DFT results

formula, space group, case, functional, work function [eV], experiment
LaPd3Si, P4/nmm, (201) surface, r²SCAN, 4.06, -
rock-salt HfN (100), -, -, PBEsol, 2.34, HfN (Fm-3m): work function 3.7 eV
Fe3InN (110), "Pm-3m, No. 221", -, r²SCAN, 4.23, -
Os2FeSb (100), "Fm-3m, No. 225", -, r²SCAN, 4.64, -
Zr4CuC2 (0001), "P6_3/mmc, No. 194", -, r²SCAN, 4.53, -
Ag3Cu4O8 (20-1), "P-1, No. 2", -, r²SCAN, 5.53, -
IrSiP, Pmn21, (010) surface, r²SCAN, 5.46, -
In2Te2Se (0001), "R-3m, No. 166", -, r²SCAN, 5.57, -
Ni2PtSi6, Immm, "(100) surface, no spin", LDA, 4.92, -
LaNiPb3 (110), "Cmmm, No. 65", no spin, r²SCAN, 3.86, -
BaIrIn4 (011), "Pmma, No. 51", -, r²SCAN, 2.61, -
ScNiSi (101), "Pnma, No. 62", no spin, r²SCAN, 3.34, -